DFT results

β-Si₃N₄ [No. 176], oxygen–hydrogen defect pair (O_{N}–Hᵢ), on the N site with 3 Si neighbours at a mean 1.73 Å, net spin 0 μB at charge +2 and 1 μB at charge +1 | HISS + one-dimensional multiphonon theory with HSE06 coupling (remark: one charge is never the lowest (negative U); the pair isn't bound at some charges; the carrier changes its orbital on the way; from an extrapolated curve; near or past the s-wave limit, so it only shows fast capture; such values missed their lab check badly, and real capture can be far faster) | direct MPE electron capture cross section at 300 K (initial charge +2) 6.2e-14 cm²